Simulation summary

We ran PBEsol on ordered Ta₀.₅Nb₀.₅N (space group Pmm2, No. 25) ([100]–[001] shear strain: +3%) and found that its average nearest-neighbor distance is 2.184 Å, its min. N–1NN distance is 2.172 Å and its maximum first-shell bond length around nitrogen is 2.266 Å.

When ordered HfSi₀.₅Ge₀.₅ (space group C2/m, No. 12) (lattice parameters set to Ti₂SiGe values) is calculated with r2SCAN, the average nearest-neighbor distance is 2.617 Å and the mean distance between the hafnium site and the 12 closest atoms is 2.799 Å.

We ran PBEsol on Hf4CN2 (space group Cmme) (+1.6% biaxial strain in the (001) plane, other dimensions held) and found that its average nearest-neighbor distance is 2.239 Å, its min. C–1NN distance is 2.275 Å and its maximum first-shell bond length around carbon is 2.310 Å.

We ran PBE on GaLaBaO₄ (space group I4mm, No. 107) (uniaxial strain ε = +1.5% along [001]) (remark: doubtful) and found that its average nearest-neighbor distance is 2.173 Å and its maximum first-shell bond length around oxygen is 2.490 Å.